Simulation summary

Crystal  Space group  System  Functional  Remark  Result
CF2 on AlN(10-10) with every top Al capped by one NH2 and every top N capped by one H  -  coverage 1.08 per nm², reacted: CHF2 (with H from the surface, on N)  RPBE-D3//r²SCAN+rVV10  not checked against measurements; other products may be lower  reaction energy for chemisorption from the gas, with reaction at the surface (negative = exothermic) -2.79 eV
4H-SiC(0001) slab whose top Si atoms each carry one H, after adsorbing 6.1 HF per nm²  -  0.98 nm² slab cell  r²SCAN+rVV10  a rebuilt layer, which a real surface needn't reach; on the hexagonally stacked one of this polytype's two terraces  ⟨q_Bader⟩, added H, CN_C = 1 0.04 e
tetragonal SrTiO3  I4/mcm  point defect Ag_Ti, net spin moment: 1 μB for charge 0, 2 μB for charge -1  DD-r²SCAN  one charge is never the lowest (negative U); depends on the cell's size; may include a distortion of the host itself; such values missed their lab check  reorganization energy in charge state 0, from the optimized geometry of charge state -1 0.98 eV; dimensionless Huang–Rhys coupling constant S for the defect relaxing in charge state 0 from its charge -1 geometry 21; effective vibrational quantum ħΩ at charge 0 along the generalized coordinate Q between charge states 0 and -1 39 meV; reorganization energy in charge state -1, from the optimized geometry of charge state 0 1.14 eV; dimensionless Huang–Rhys coupling constant S for the defect relaxing in charge state -1 from its charge 0 geometry 23; effective vibrational quantum ħΩ at charge -1 along the generalized coordinate Q between charge states 0 and -1 43 meV
ZrO2(-111) (monoclinic, clean surface)  -  Cl atom (bonded to Ta; Cl-Ta 2.31 Å; one of 2 alike) of intact adsorbed TaCl5, θ = 0.75 nm⁻²  r²SCAN on r²SCAN+rVV10 geometries  -  Cl Bader charge (ground state) -0.53 e; Bader charge on core-ionised Cl, counting the hole's positive charge 0.09 e; Bader electron gain ΔN of the adsorbate in response to core ionization (overestimates the transferred charge) 0.17; full span of initial-state Cl 2p3/2 XPS shifts within the set of like atoms (highest − lowest) 0.18 eV
defect complex of an oxygen vacancy and an added hydrogen atom near the a-HfO2/a-SiO2 heterointerface  -  within non-crystalline SiO2, 0.8 Å from interface no. 1  HSE06  one site in one model  integrated spin density in charge state 0 1 μ_B; length of the shortest bond formed by the H atom, with Si, charge state 0 1.485 angstrom; q_IAO(H), charge state 0 -0.23 e; maximum on-site spin moment from Hirshfeld partitioning, on Si, charge state 0 0.58 μ_B
MoO2Br2 + SiF2 → MoO2(SiBrF2)Br (insertion, gas phase)  -  -  transition-state theory with Eckart tunneling on ωB97M-V//ωB97X-D3(BJ)  this method missed its lab check on rates; a lower saddle may exist; part of the path wasn't followed, so the barrier may be higher; may be far slower at low pressure  base-10 logarithm of the limiting high-pressure rate constant k∞ in cm³ molecule⁻¹ s⁻¹ at 400 °C -15.3
α-cristobalite SiO2(101) with 2.4 OSi(CH3)3 nm⁻² and 2.4 OH nm⁻²  -  reaction O-H* + AlMe3 → O-AlMe2* + CH4 (first ligand exchange), A_cell = 1.63 nm²  HSE06-D3(BJ)//r²SCAN+rVV10  r2SCAN+rVV10 missed its lab check on barriers  Ea (from the adsorbed state) 0.52 eV; TS energy relative to isolated reactants -0.43 eV; reverse barrier from the adsorbed products 1.53 eV
Hf  P6_3/mmc  Sn diffusion via vacancies, Hf-site substitutional–vacancy pair, vacancy also on the Hf site  PBEsol on r²SCAN geometries  not checked against measurements  in-plane migration barrier, (001) plane 0.93 eV; upper-bound activation energy for migration in three dimensions 1.07 eV; peak energy of the highest impurity–vacancy exchange step, measured from the most strongly bound impurity–vacancy pair 0.86 eV; solute–vacancy binding energy (positive = attractive) 0.12 eV
bare hexagonal La2O3(0001)  -  ordered monolayer of the carboxylic acid C7H6O2 (R-COOH → RCOO* + H*, R = phenyl, H* on a surface anion)  r²SCAN+rVV10 on rev-vdW-DF2 geometries  this kind of calculation missed its lab check; at one density or more, includes a rearrangement of the surface  packing density with the lowest energy per molecule among 2.99, 3.74 and 4.99 4.99 molecules/nm²
gas-phase reaction Ge(Me-amd)2 → Ge(Me-amd) + Me-amd  -  Me-amd: N,N'-dimethylacetamidinato  a collision-limit estimate on r²SCAN-D4//PBE0-D3(BJ)  not checked against measurements  log10 of the upper limit to the high-pressure-limit rate constant (s⁻¹) at 400 °C -1.0
initially clean α-Al2O3(1-102) surface with 1.6 O atoms per nm² each replaced by 2 Cl  -  1.22 nm² slab cell  r²SCAN+rVV10  a rebuilt layer, which a real surface needn't reach  mean net atomic charge (Bader) before modification, surface Al that gains 1 added Cl neighbours 2.58 e; mean net atomic charge (Bader) after modification, surface Al with 1 added Cl neighbours 2.56 e; starting mean length of the surviving Al–O back bonds at surface Al to which 1 added Cl will be bonded 1.871 angstrom; avg. Al-O back bond length, modified surface, intact bonds, surface Al with 1 added Cl 1.874 angstrom
InGaZnO4  P2/m  Mg_Zn–W_In pair, Ga and Zn ordered in rows, charge +2, spin 1/2, on the In site with 6 O at a mean 2.19 Å, about C1 symmetry, nucleus: In with 6 O at 2.13 to 2.29 Å, 3.35 Å from the atom with the most spin, mean of 2 alike  HSE06  sensitive to the k-mesh  e²Qq/h of ¹¹⁵In 166 MHz; EFG asymmetry parameter η 0.44; spin-up minus spin-down electron count in the atom's Voronoi cell 0.016 electrons; s-orbital spin population in the atom's PAW sphere 0.013 electrons; net p-electron spin within the atom's projector augmented-wave sphere 0.005 electrons; d-orbital spin population in the atom's PAW sphere 0.001 electrons
*CH3CH2I → *CH3CHI + *H on CH2CHCHCH2*-precovered Mo(110), 1.8 CH2CHCHCH2* nm⁻²  -  slab cell with a surface area of 1.12 nm²  harmonic transition-state theory on rev-vdW-DF2  this method missed its lab check on clean surfaces' barriers; the layer has a lower arrangement that the search missed; any barrier to entering the layer is left out; only an estimate, as no saddle converged; may be too fast, as any rise to the separated fragments isn't counted; a reactant or product has no intact minimum; further bonds break past the saddle  decadic logarithm of the reactive sticking coefficient at 300 °C in the absence of blocking by the layer 0.0
HfO2(001) (monoclinic, clean surface)  -  C atom (in C10H30N5Ta; bonded to 3 H and N; one of 10 alike) of reacted Ta(NMe2)5 (split into C8H24N4Ta (on Hf and O) and C2H6N (on Hf)), θ = 0.95 nm⁻²  PBEsol ΔSCF on r²SCAN+rVV10 geometries  not checked against measurements; the surface is metastable, as it has a lower form; includes a rearrangement of the slab; other products may be lower  C 1s core-level shift vs. C bonded to 3 H and N in gas-phase Ta(NMe2)5 -0.09 eV
Al  Fm-3m  adsorbed atomic N on the (111) surface, unreconstructed, with the B step (close-packed, with a triangular microfacet), on the vicinal (332) surface with terraces 13.1 Å wide, one N per 8.5 Å of step, with N at the step, bonded to 2 Al of the step's foot, 1 Al of the terrace and 1 Al of the step's edge  r²SCAN+rVV10 on rescaled PBEsol geometries  not checked against measurements  ΔE vs. lowest-energy terrace site -0.15 eV
hydroxylated anatase TiO2(001), with 4.7 terminal OH per nm²  -  reaction O-H* + MoO2Cl2 → O-MoO2Cl* + HCl (first ligand exchange), 1.28 nm² cell  RPBE//r²SCAN+rVV10  r2SCAN+rVV10 missed its lab check on barriers; a more strongly bound state lies off this path; the path ends above the lowest product, and the step's own rise may be far lower  max(Ej − Ei) over all states i and later states j of the reaction path, including the desorbed state 0.64 eV
O2 on β-Si3N4(0001) terminated by 6.0 Si-H plus 6.0 NH per nm²  -  non-dissociative adsorption, θ = 0.67 nm⁻²  ωB97M-V//r²SCAN+rVV10  not checked against measurements; at best metastable, as a reacted form is lower in r2SCAN+rVV10; a bond of the surface opens  ΔE_ads (negative means binding) -1.93 eV
gas-phase reaction Hf(iPr)(OMe)3 → Hf(OMe)3 + iPr  -  -  a collision-limit estimate on ωB97M(2)//PBE0-D3(BJ)  not checked against measurements  log10 of the upper limit to the high-pressure-limit rate constant (s⁻¹) at 200 °C -11.3; log10 of the upper limit to the high-pressure-limit rate constant (s⁻¹) at 300 °C -5.8; log10 of the upper limit to the high-pressure-limit rate constant (s⁻¹) at 400 °C -1.9
intermediate in the aqueous oxidation of the Si-Si bond of SiH2-SiH2 in the ring SiH2(SiH2)4 (a cluster model of amorphous silicon) by peracetic acid  -  3 further explicit waters, etchant at 1 mol/L, multistep oxidation; at this point: adduct  ωB97M-V/SMD//B3LYP-D4  -  Wiberg bond order (WBO) of the silicon–silicon bond to the leaving group 0.94; q_IAO(central Si) 0.44 e; intrinsic atomic orbital (IAO) charge of the departing silicon 0.16 e; Wiberg bond index of the newly formed Si–O bond 0.28
amorphous InGaO_x (In/Ga = 3/1)  -  In atom (bonded to 6 O at 2.08 to 2.44 Å), quenched sample no. 8, free of defects  HSE06 on r²SCAN geometries  such values missed their lab check, which had only other elements; a learned potential made the glass  nuclear quadrupole interaction constant C_Q(¹¹⁵In) 183 MHz
isolated slab with 6 metal-atom layers built from bulk P21/c ZrO2 in the (001) orientation  -  p(2×1), clean surfaces, 2 substitutional Nd at Zr sites with 1 O vacancy per 54 Å² cell, dopants in the middle of the film  one-shot HSE06 on r²SCAN+rVV10 orbitals and geometries  not checked against measurements; the doped film is only metastable; includes a rearrangement of a face  E_sol(Nd), hexagonal Nd2O3 consumed, monoclinic ZrO2 released 0.349 eV per Nd
OsAl  Pm-3m  Pt diffusion via vacancies, Al-site species + V_Al pair, chemical-potential range cut off by elemental precipitation or spontaneous vacancies, stability against other compounds not imposed  PBEsol on r²SCAN geometries  the same calculation in r2SCAN missed its lab check; a lower, disordered structure isn't counted; an upper bound; diffusion in real samples may be far faster  Ea for diffusion, equilibrium cv, Os-rich 5.94 eV; Ea for diffusion, equilibrium cv, Al-rich 6.65 eV
the gas-phase dissociation WCl5(OSiMe3)⁻ → WCl4(OSiMe3)⁻ + Cl  -  -  ωB97M-V//ωB97X-D3(BJ)  not checked against measurements; far from the other functionals  reaction energy for dissociation at 0 K 3.13 eV
a single N adatom on monolayer 1T-ZrS2  -  -  r²SCAN+rVV10  may depend on the cell and k-mesh  minimum adatom–S distance at the TS of the lowest-barrier hop 1.59 angstrom; vertical distance above the clean surface's outermost atom at the saddle of the minimum-barrier hop 1.48 angstrom; QTAIM (Bader) charge at the saddle point of the lowest-barrier hop -0.75 e; magnitude of the adatom's Hirshfeld spin moment at the transition state of the lowest-barrier hop 1.23 μ_B
rutile GeO2  P4_2/mnm  Al_Ge–V_O pair, charge 0, spin 1/2, about C2v symmetry, nucleus: Ge with 6 O at 1.87 to 1.91 Å, 3.42 Å from the atom with the most spin, mean of 4 alike  DD-PBE0 on HSE06 geometries  this charge is never the stable one  germanium-73 quadrupole coupling constant (QCC) 16.1 MHz; spin-up minus spin-down electron count in the atom's Voronoi cell 0.005 electrons
Ti3SiC2  P6_3/mmc  interstitial H diffusion, at the highest-energy saddle point for 3D diffusion, H coordinated by 1 C  r2SCAN  rough, from a coarse k-mesh  relaxation volume 3.0 Å3
the reaction Rh(EtCp)* → Rh(cyclo[C(CHCH3)CHCHCHCH])* + H* on Rh(100)  -  -  RPBE//rev-vdW-DF2  this method puts whole depositions too far uphill; an adsorbate's ring lies on the surface, and has nearly left its metal  energy of reaction with all species adsorbed separately 0.17 eV
gaseous BH(tBu)2  -  name: bis(tert-butyl)borane  ωB97M-V//ωB97X-D3(BJ)  -  cation relaxation energy (E_relaxed − E_neutral geometry) -0.70 eV
TiN  Fm-3m  open step edge running parallel to [11-2] on Ti-terminated (111) terraces, unreconstructed, step height one layer, (7 11 9) vicinal with 13.4 Å terraces, most stable edge termination (PBEsol, chemical potentials midway between pure-element limits), minimum-coordination atom Ti with 3 neighbours, 1 extra N atom per period beyond the crystal and its terraces  LDA on rescaled PBEsol geometries  such dipoles came out smaller than the few measured ones  step dipole per period along the edge (positive values lower the work function) 0.817 D
amorphous InGaO_x (In/Ga = 1/1)  -  O atom (bonded to 1 In and 2 Ga; 3.45 Å from the defect) at interstitial H (charge +1; as a hydroxyl; nearest metals In at 2.5 Å, Ga at 2.7 Å, In at 2.7 Å, In at 2.8 Å and Ga at 2.9 Å)  r2SCAN  not checked against measurements; a learned potential made the glass; without the cell's charged background, about 0.2 eV higher per unit of positive charge; with the core hole its sign may differ  initial-state O 1s core-level binding energy shift relative to the O average in the defect-free film -0.02 eV; initial-state O 1s core-level shift (CLS) from the same atom's binding energy in the pristine structure 0.01 eV
diamond cubic Si  Fd-3m  Be on Si's site, charge -1, spin 1/2, about Cs symmetry, nucleus: Si with 4 Si at 2.36 to 2.38 Å, 5.78 Å from the atom with the most spin, mean of 2 alike  DD-PBE0 on HSE06 geometries  probably depends on the cell's size  spin-up minus spin-down electron count in the atom's Voronoi cell 0.030 electrons
gas-phase addition Mo((CH3)3CN)2(N(CH3)2)2 + N2H4 → Mo((CH3)3CNH)((CH3)3CN)(N(CH3)2)2(NH2NH)  -  -  ωB97M-V//ωB97X-D3(BJ)  not checked against measurements  enthalpy of activation at 298 K (singlet pathway, from separated reactants) 98.4 kJ/mol